DFT results

Task: estimate the hybrid DFT (HSE06) result for the Ge dangling bond backed by Si_2Ge, with added Cl, in the interface region of SiO2 on a strain-relaxed Si0.5Ge0.5(001) substrate (at a depth of 0.5 Å in the Si0.5Ge0.5 from interface 2) (remark: one site in one model; the site was built around H, so may be tight; a lower structure may be missing; not checked against measurements).
Answer: energy gain on capture of a free Cl atom (positive if bound) without change of the charge state 0 3.25 eV, chlorine binding energy referenced to the free atom (Fermi energy at the Si0.5Ge0.5 valence-band maximum, positive if favourable) 3.25 eV, binding energy relative to an isolated Cl atom with the Fermi level at midgap of Si0.5Ge0.5 (positive = bound) 2.93 eV and binding energy relative to an isolated Cl atom with the Fermi level at the conduction band minimum of Si0.5Ge0.5 (positive = bound) 2.46 eV

Q: What does hybrid DFT (HSE06) give for an O vacancy with added Cl near the interface of Al2O3 on cation-terminated In0.5Ga0.5As(001) (0.1 Å into the In0.5Ga0.5As from interface 1, the upper cation-terminated (001) face of In0.5Ga0.5As against Al2O3) (remark: one site in one model; includes a wider rearrangement of the stack; not checked against measurements)?
A: The energy gain on capture of a free Cl atom (positive if bound) without change of the charge state +1 is 3.16 eV, the chlorine binding energy referenced to the free atom (Fermi energy at the In0.5Ga0.5As valence-band maximum, positive if favourable) is 2.83 eV, the binding energy relative to an isolated Cl atom with the Fermi level at midgap of In0.5Ga0.5As (positive = bound) is 2.57 eV and the binding energy relative to an isolated Cl atom with the Fermi level at the conduction band minimum of In0.5Ga0.5As (positive = bound) is 2.31 eV.